DFT results

With r²SCAN+SOC, we obtain for an iron substitutional on rhenium (11-fold site) in Re<sub>3</sub>P<sub>4</sub> in P-1, triclinic (1 in every 15 substituted) a density of states within about 0.4 eV of the Fermi level of 0.399 states/eV per atom.

With r²SCAN+rVV10, we obtain for the IrNiSn<sub>4</sub>(101) surface in P4/mmm, tetragonal (14.5 Å thick film) a work function of 4.43 eV.

Calculations on the neutral selenium vacancy (site 1 of 3) in La<sub>6</sub>CuSe<sub>5</sub> in C2/m, monoclinic (relative to the pure elements, supercell of 36 atoms) with HSE06 (remark: doubtful: it includes the strain energy of another functional's geometry) yield a defect formation energy of 4.89 eV.

Calculations on a neutral Cu interstitial in KH3Cu2S2O10 in C2/m (36-atom cell) with AM05 (remark: doubtful: the run may have ended in a false, metastable or unconverged electronic or spin state) yield a calculated widest gap near the Fermi level of 2.852 eV and a calculated gap between filled and empty levels of 0.000 eV.

With PBEsol, we obtain for CrPt3 in P63/mmc a bulk modulus of 264 GPa.

With r²SCAN+SOC, we obtain for the Mg<sub>4</sub>YPt<sub>5</sub>(110) surface in P4/mmm, tetragonal (9.4 Å thick film) a calculated band gap of 0.00 eV.

Calculations on As substituting for Ge (site 1 of 5) in SnSi6C2Ge5 in P1 (1 in 10) with HSE06 yield a substitution energy of 0.29 eV.

Calculations on La<sub>6</sub>Ag<sub>6</sub>BiSb<sub>5</sub> in Cmc2<sub>1</sub>, orthorhombic (distant pair) with SG4 yield a calculated gap between filled and empty levels of 0.000 eV.

Calculations on the neutral indium vacancy (site 3 of 4) in In<sub>4</sub>GaAl<sub>3</sub>N<sub>8</sub> in Pm, monoclinic (32-atom simulation cell) with N12-SX yield a calculated widest gap near the Fermi level of 0.399 eV, a calculated gap between filled and empty levels of 0.315 eV, a net spin moment of the cell of 3 μB and a largest spin moment on one atom of 0.559 μB.

With MACE-MPA-0 (machine-learned potential), we obtain for Pb<sub>6</sub>Se<sub>5</sub>S in P-62m, hexagonal a highest zone-centre vibration of the computed cell of 154.7 cm⁻¹ and an energy of mixing from PbS and PbSe in the P63/mmc structure of -0.802 meV/atom.

With optPBE-vdW, we obtain for a neutral hydrogen interstitial defect in Zr<sub>5</sub>Ge<sub>3</sub> in Fmmm, orthorhombic (32-site supercell, μ_Ge at the Ge-rich limit) (remark: doubtful: it includes the strain energy of another functional's geometry) a defect formation energy of -1.06 eV.

With HSE06, we obtain for the neutral yttrium vacancy (site 2 of 2) in LaY<sub>4</sub>Al<sub>5</sub> in P4/mmm, tetragonal (40-atom simulation cell) a density of states within about 0.4 eV of the Fermi level of 0.411 states/eV per atom.

Calculations on a gold substitutional on palladium in SrPdGe<sub>3</sub> in I4mm, tetragonal (1 in every 5 substituted) with HSE12s yield a density of states within about 0.4 eV of the Fermi level of 0.276 states/eV per atom.

Calculations on Tl<sub>2</sub>SnF<sub>2</sub>Cl<sub>4</sub> in C2/m, monoclinic with r²SCAN+rVV10 yield a mean distance from Cl to its nearest neighbour of 2.435 Å.

With HSE06, we obtain for the (11-20) surface of RbK5As2 in P3m1 (5.8 Å film) an ionization potential of 2.06 eV.

Calculations on Ti3Al2 in R-3m with LDA yield a density of states within about 0.4 eV of the Fermi level of 1.010 states/eV per atom, a spin polarisation near the Fermi level of -0.12 % and a largest spin moment on one atom of 0.434 μB.

With PBEsol, we obtain for Mg<sub>2</sub>TiIn<sub>3</sub>S<sub>8</sub> in R-3m, rhombohedral a lattice constant a of 7.558 Å and a lattice constant c of 18.34 Å.

With PBEsol, we obtain for MgScRhZn in F-43m, cubic a lowest optical phonon at the zone centre (negative if imaginary) of 104.9 cm⁻¹.

Calculations on ordered TaSe<sub>0.25</sub>S<sub>1.75</sub> in Pm, monoclinic with mTASK yield a calculated band gap of 0.00 eV.

Calculations on Sc<sub>2</sub>Mn<sub>2</sub>Ga<sub>2</sub>C in C2/m, monoclinic with PBEsol+DMFT yield a largest lasting moment of a d shell in the paramagnet of 0.600 μB, a largest instantaneous moment of a d shell of 2.082 μB and a mass enhancement of the quasiparticles of 1.537.

Calculations on a sulfur substitutional on tellurium (site 1 of 2) in Y<sub>8</sub>BTe<sub>4</sub>Se<sub>3</sub> in R-3m, rhombohedral (1 in every 8 substituted) with HSE06 yield a substitution energy of 0.05 eV.

Calculations on a neutral nitrogen interstitial defect in YRuAl<sub>11</sub> in P-1, triclinic (26-atom simulation cell) with LDA yield a density of states within about 0.4 eV of the Fermi level of 0.378 states/eV per atom.

With r2SCAN, we obtain for a (110)-oriented surface of cerium nitride (CeN) in Fm-3m, cubic (5.3 Å thick film) (remark: doubtful: two programs disagree under PBEsol) a density of states within about 0.2 eV of the Fermi level of 2.372 states/eV per atom.

With HSE06, we obtain for BaSrSO in I-4m2, tetragonal a calculated band gap of 3.11 eV.